Calculated properties

Within DFT-r2SCAN, Ni2Rh7 in P-31m is found to have a density of states at the Fermi level of 1.21 per eV per atom.
Within DFT-r2SCAN, Hf2Ir3Al in P63/mmc is found to have a density of states at the Fermi level of 0.66 per eV per atom.
Within DFT-r2SCAN, GdRu2Ge2 in I4/mmm is found to have a density of states at the Fermi level of 0.48 per eV per atom.
Within DFT-r2SCAN, Au3In2Sn in Immm is found to have a density of states at the Fermi level of 0.36 per eV per atom.
Within r2SCAN+rVV10, CuSbTe in Pnma is found to have a density of states at the Fermi level of 0.033 per eV per atom.
rutile PtO2 was studied in DFT-r2SCAN, where its density of states at the Fermi level equals 0.27 per eV per atom.
Within DFT-r2SCAN, ScNbMo14 in Cmmm is found to have a density of states at the Fermi level of 0.50 per eV per atom.
Mn2RhSi in F-43m was studied in DFT-r2SCAN, where its density of states at the Fermi level equals 0.75 per eV per atom.